Calculated properties

[r²SCAN-L] Na2SiMoN4 [I-4], fixed Na2GeMoN4 cell: average electron effective mass = 1.55 m_e
[r²SCAN50] InSb3S2Te4 [Pm], biaxially strained by +2% in the (001) plane: computed E_g^dir = 2.459 eV